{"compound": "MoO2Cl2 adsorbate on a substrate-free MoS2 monolayer", "system": "molecularly adsorbed at 0.72 per nm²", "method": "RPBE-D3//r2SCAN+rVV10", "remark": "not checked against measurements", "adsorption energy (negative if bound) [eV]": -0.50}
{"compound": "AlMe3 adsorbed on bare β-Si3N4(0001)", "system": "molecularly adsorbed at 0.67 per nm²", "method": "HSE06-D3//r2SCAN+rVV10", "remark": "not checked against measurements; counts from the monomer, though the vapour can be largely dimers; the surface is metastable, as it has a lower form; at best metastable, as a reacted form is lower in r2SCAN+rVV10", "adsorption energy (negative if bound) [eV]": -3.17}